According to EV93, the (110) surface of TiAuAl in F-43m (12.8 Å film) has a work function of 3.6 eV.

At the r²SCAN+D3(BJ) level, the Ag1 Ga1 Sc1 (101̄0) surface in P6̄2m (6.4 Å thick film) shows a work function of 3.9 eV.

According to PBEsol, the In3 Te1 (001) surface in Pnma (12.9 Å thick film) has a work function of 3.9 eV.

At the r2SCAN level, the (11-20) surface of Y4ZnC2Bi in P-6m2 (7.2 Å film) shows a work function of 2.5 eV.

At the LDA level, the Mg1 Rh1 Sc1 Zn1 (110) surface in F4̄3m (11.3 Å thick film) shows a work function of 3.5 eV.

According to PBEsol, a thin film exposing the (112̄0) face of In1 S1 Sc2 (around 9 Å in thickness, indices relative to the ordered structure's axes) has a work function of 3.0 eV.

According to HISS, the Pd (311) surface in Fm3̄m (10.5 Å thick film) has a work function of 5.1 eV. In the lab, Pd (fcc (A1), Fm-3m) shows a work function of 4.99 eV.

At the HSE06 level, the In1 N1 Y2 (001) surface in Cmcm (9.6 Å thick film) shows a work function of 3.0 eV.

At the vdW-DF2 level, the (010) surface of AuTe2Cl in Cm (6.0 Å film) shows a work function of 5.6 eV.

According to HSEsol, the Ag3 La5 (110) surface in P4/mmm (13.3 Å thick film) has a work function of 2.9 eV.

At the r2SCAN level, the Ni7 Pd3 (100) surface in C2/m (12.7 Å thick film) shows a work function of 4.4 eV.

According to LDA, the C2 Mo1 V1 (101̄0) surface in P3̄m1 (9.9 Å thick film) has a work function of 4.9 eV.

According to MS-B86bl, the C1 Cr1 Ti1 (112̄0) surface in R3m (10.3 Å thick film) has a work function of 3.0 eV.

According to PBEsol, a (10-11) film of HfB2 (about 15 Å thick, with Ti for the outermost Hf) has a work function of 4.7 eV.

At the HSE06 level, the (0001) surface of Pd3In in P63/mmc (11.3 Å film) shows a work function of 4.7 eV.

According to r2SCAN, a thin film exposing the (110) face of Mo3 W2 (thickness ≈ 9 Å) has a work function of 4.8 eV.

According to rMS-RPBEl, the (11-20) surface of La2Pt3PdSn2 in P3m1 (11.5 Å film) has a work function of 3.5 eV.

At the PBEsol level, the C5 Nb1 Ta4 (001) surface in I4/m (6.7 Å thick film) shows a work function of 3.6 eV.

According to r2SCAN, the Ga1 Sb1 Sn2 (110) surface in I4̄2d (6.7 Å thick film) (remark: doubtful) has a work function of 4.5 eV.

At the PBEsol level, the Cu1 Ge2 La1 Rh1 (100) surface in I4̄m2 (8.4 Å thick film) shows a work function of 3.8 eV.

According to HISS, the Ge2 Ni1 Pd1 (010) surface in P2₁/m (3.5 Å thick film) has a work function of 5.2 eV.

According to r2SCAN, a thin film exposing the (100) face of Al3 Ba1 Zn1 (thickness of about 13 Å, with substitution of the outermost Zn by Ga) has a work function of 3.5 eV.

According to r2SCAN, the Ba1 Fe2 Si2 (101) surface in I4/mmm (3.8 Å thick film) (remark: doubtful) has a work function of 4.6 eV.

According to LDA, the As2 La1 Mg2 (112̄0) surface in P3̄m1 (10.9 Å thick film) has a work function of 3.2 eV.

At the PBEsol level, a (110) film of Ta3Cr (about 9 Å thick, with Mn for the outermost Cr) shows a work function of 4.6 eV.

According to PBEsol, a thin film exposing the (001) face of Mo2 Nb2 Zr1 (thickness: approx. 9 Å, indexing: ordered cell, substitution: W for outermost Mo) has a work function of 4.6 eV.

According to sX-LDA, the L12 YTl₃ (111) surface (10.8 Å thick film) has a work function of 4.0 eV.

According to r2SCAN, the Au1 Sn1 (001) surface in Pnma (5.6 Å thick film) has a work function of 4.4 eV.

According to r2SCAN, the Eu1 Ge4 In2 Ir4 (100) surface in I4̄2m (10.4 Å thick film) has a work function of 4.6 eV.

At the HLE17 level, the (001) surface of HfTiN2 in I41/amd (4.4 Å film) (remark: doubtful: the run may have ended in a false, metastable or unconverged electronic or spin state) shows a work function of 2.7 eV.

According to HSEsol, the Ag2 C1 Sc2 (101̄1) surface in R3̄m (11.2 Å thick film) (remark: doubtful: the cells may differ in a second way, such as a distortion that only some of them made, so their differences needn't come from the stated change) has a work function of 3.0 eV.

According to LDA, an ultrathin sheet of Nb1 S2 in R3̄m (N = 2 layers) has a work function of 5.6 eV.